First-principles data

compound & symmetry & system & theory & remark & result \\
\hline
amorphous In-Ga-Zn oxide (In:Ga:Zn = 2:2:1) & - & Zn atom (bonded to 5 O; 3.27 Å from the defect) at interstitial H (charge -1; as H on metal; nearest metals Ga at 1.6 Å, In at 2.5 Å, Zn at 3.3 Å, Zn at 3.3 Å and In at 3.3 Å) & r²SCAN & such values missed their lab check; a learned potential made the glass; usually not the lowest form at this charge & C_Q (e²qQ/h) of ⁶⁷Zn -17.2 MHz; electric field gradient asymmetry parameter 0.21 \\
surface reaction MoO$_{2}$Br$_{2}$_ads → MoOBr$_{2}$_ads + O_ads on Mo(110) with 23.2 × 10¹⁴ cm⁻² of preadsorbed B & - & simulation cell of 1.12 nm² in the surface plane & r²SCAN+rVV10//rev-vdW-DF2 & the same calculation in rev-vdW-DF2 missed its lab check on clean surfaces' barriers & transition-state energy referenced to the vapor-phase reactant -1.78 eV; transition-state destabilisation relative to the clean surface, both energies referenced to the gas (positive = less stable) 3.93 eV \\
a shorted capacitor of polar (Pca21) Hf0.5Zr0.5O2 (001) between Ir(110) electrodes & - & 8 cation planes thick, ordered alloy, fcc Ir strained to fit the film, abrupt single-domain model, polarization counted from cubic fluorite, at the interface that the polarization points toward & r²SCAN+rVV10 & not checked against measurements & interplanar distance from the film's interfacial cation layer to the nearest electrode plane 2.30 Å; rumpling of the electrode's first atomic plane 0.18 Å; Q$_{Bader}$/A of the electrode's nearer half -1.78 e/nm²; mean QTAIM charge of the outermost O atoms in the film -1.21 e; greatest out-of-plane protrusion of the film's O atoms past its interfacial cation layer 0.44 Å \\
alpha-GaN & - & Na$_\text{i}$ defect & HSE & a lower state may be missing; this method missed its lab check & highest stable defect charge state 1 e; lowest charge state that is stable 0.00 e \\
gaseous RhOBr & - & name: bromooxorhodium & ωB97M-V//ωB97X-D3(BJ) & spin-contaminated & bromine 4p content of the orbital vacated by vertical electron removal 72 %; rhodium 4d content of the orbital vacated by vertical electron removal 24 %; oxygen 2p content of the orbital vacated by vertical electron removal 4 %; root-mean-square radius of the orbital emptied on vertical ionisation 1.7 Å \\
the reaction IrCp(CO)2* → Ir(CO)2* + (Cp)* on Al/Ir-terminated IrAl(110) & - & - & harmonic transition-state theory on optB88-vdW//rev-vdW-DF2 & the same calculation in rev-vdW-DF2 missed its lab check on barriers; DFT didn't follow the whole path & log10(k$_{f}$/s⁻¹) at 200 °C 9.1; log10(k$_{f}$/s⁻¹) at 300 °C 9.8; log10(k$_{f}$/s⁻¹) at 400 °C 10.4; log10 of the reverse rate constant in s⁻¹ at 300 °C, per site at unit coverages 7.1; log10 of the reactive sticking coefficient at 300 °C 0.0 \\
cubic Al$_{3}$Sc & Pm$\bar{3}$m, no. 221 & Pd solute, chemical-potential range limited by precipitation of the pure elements or by vacancies forming spontaneously, without other compounds as competing phases & optB86b-vdW on r²SCAN geometries & the same calculation in r2SCAN missed its lab check & Al-rich equilibrium activation enthalpy of diffusion via V_Al, with its most stable site as the zero of energy 2.87 eV; equilibrium E$_{a}$ for Al-vacancy-assisted diffusion from the ground-state site, Sc-rich 2.23 eV \\
Si0.5Ge0.5(100)-(2×1), with one Cl on each dimer atom & - & PCl3 adsorbed, 1.22 nm² cell & optB88-vdW//r²SCAN+rVV10 & not checked against measurements; one random arrangement of the alloy & molecular ΔE$_{ads}$ (negative for binding) -0.40 eV \\